Calculated properties

- trigonal CaMg5Se6 (P31m): r2SCAN directionally averaged hole effective mass (harmonic mean) 0.689 m0
- cubic Sr2PdAg (Fm-3m), (110) facet, film thickness 7.9 Å: mTASK electron work function 1.7 eV
- Sn2Ge3Si7 (Pm), neutral Si-on-Sn antisite (next to 4 Si), 24-atom cell, from the pure elements: SCAN (remark: doubtful: it includes the strain energy of another functional's geometry) E_form -0.3 eV
- hexagonal NaLiCO3 (P-62m): PBEsol calculated max. energy gap near EF 4.354 eV, calculated ε(lowest unoccupied) − ε(highest occupied) 4.354 eV
- tetragonal Ti6NbVCo8 (I4/mmm): PET-OMat-S (machine-learned potential) enthalpy of formation -0.3 eV per atom
- trigonal MgHg2Zn5S8 (P3m1), Sb-for-Zn substitution (Sb_{Zn}) (site 4 of 5), on 1 of 15 sublattice sites: MACE-MPA-0+D3(BJ) (machine-learned potential) substitutional energy 2.3 eV
- hexagonal HfNb2WN4 (P-6m2), (11-20) facet, film thickness 4.5 Å: r2SCAN average nearest-neighbor distance ⟨dNN⟩ 1.999 Å, film thickness (nucleus to nucleus) 3.151 Å, minimum nearest-neighbour distance 1.892 Å
- MgZnS2 (Pnma), (001) surface, 13.7 Å film: r2SCAN+D3(BJ) CBM depth below vacuum 3.0 eV
- MgRh4Zn3 (R-3m), (11-20) surface, 10.6 Å film: r2SCAN γ_surf 1.8 J/m2
- hexagonal TiS (P-6m2): v2-sregTM mean density of states in a window of roughly ±0.4 eV centred on EF 0.293 states/eV per atom
- MnCu2Ga (Fm-3m), (110) surface, 6.2 Å film: PBEsol electron work function 4.7 eV
- orthorhombic InGaAsSb (P2221), (110) facet, film thickness 17.3 Å: PBEsol+D3(BJ) (remark: doubtful: it includes the strain energy of another functional's geometry) γ_surf 0.8 J/m2
- In2Al3P2As3 (Cm), Te substituting for P (next to 4 Al), 1 in 6: r2SCAN calculated max. energy gap near EF 1.047 eV, calculated ε(lowest unoccupied) − ε(highest occupied) 0.000 eV
- Nb2In5, (100) surface slab, with a thickness of about 10 Å: PBEsol electron work function 4.2 eV
- monoclinic Ba3ZnHgP4 (Cm): AM05 enthalpy of formation -0.8 eV per atom
- ordered MoSe0.5S1.5, 2D slab: TASK calculated Eg 1.9 eV
- triclinic HfTiS3Se (P-1), vanadium-for-Hf substitution (site 1 of 2), on 1 of 4 sublattice sites: rVV10 (remark: doubtful: it relaxed to a cell whose proportions differ from the given one's by over 8%) mean density of states in a window of roughly ±0.4 eV centred on EF 0.308 states/eV per atom, spin polarisation near the Fermi level 44.44 %, total spin magnetic moment of the cell 1.137 μB, highest spin moment of any atom 1.136 μB
- cubic Ca4Po3Te (Pm-3m): r2SCAN polycrystalline transverse sound velocity 2.076 km s⁻¹, Debye temperature derived from elastic moduli 210.5 K
- Sc3PdNi2 (P4/mmm), (110) surface, 4.5 Å film: PBEsol electron work function 3.3 eV
- monoclinic Cs2GeBr3Cl2I (Cm): mBEEF enthalpy of formation -1.4 eV per atom
- Sc4Au2CuGa (R-3m), (11-20) surface, 9.4 Å film: r2SCAN γ_surf 1.2 J/m2
- orthorhombic ordered MnP0.5As0.5 (Pmn21), (010) facet, film thickness 10.6 Å: r2SCAN mean density of states in a window of roughly ±0.2 eV centred on EF 0.460 states/eV per atom, spin polarisation near the Fermi level -24.83 %, highest spin moment of any atom 3.126 μB
- Cu2FeSnS4 (I-42m), Mn substituting for Cu, 1 in 8: PBEsol (remark: not the ground state) substitutional energy 0.4 eV
- orthorhombic Cs2K2Ta3BiO12 (Fmmm): r2SCAN volume per atom 14 Å³ per atom
- tetragonal NbFeNiGa (I-4m2), neutral antisite Fe on the Nb sublattice (Fe_{Nb}), vs. pure elements, 32 atoms/cell: r2SCAN (remark: doubtful: the cells may be in different spin or electronic states, so their differences needn't come from the stated change) E_form 0.0 eV
- cubic Fr2KAlCl6 (Fm-3m): PBEsol electron effective mass m* 0.38 m0
- Ba2CaUO6 (P21/c), (010) surface, 12.2 Å film: LDA E_vac − E_VBM 5.0 eV
- TiNb2Mo4Al (R-3m), (10-10) surface, 6.5 Å film: HSE06 electron work function 4.0 eV
- monoclinic HfZr4BN4 (Cm): PBEsol volume per atom 12 Å³ per atom
- monoclinic HfNb3CN2 (C2): r2SCAN mean density of states in a window of roughly ±0.4 eV centred on EF 0.383 states/eV per atom
- monoclinic HfZr2PdNiCuAl3 (Pm): PET-OMat-S (machine-learned potential) shear modulus (VRH average) 53.08 GPa, Young's modulus (Voigt–Reuss–Hill average) 139.5 GPa, highest Gamma-point phonon wavenumber of the calculated cell 329.6 1/cm, ΔH_mix relative to Zr3PdNiCuAl3 (P-6) and Hf3PdNiCuAl3 (P-6) -2.079 meV atom⁻¹, Poisson's ratio from the Hill-averaged bulk and shear moduli 0.314, polycrystalline longitudinal elastic wave velocity vl 5.154 km s⁻¹
- cubic IrAsTe (P213): HSE06 E_onset (α = 10 μm⁻¹) 2.460 eV, reflectance at 589 nm 39.51 %, index of refraction at 589 nm 4.383, extinction coefficient k at 589 nm 0.083, index of refraction at 193 nm 2.074, extinction coefficient k at 193 nm 2.553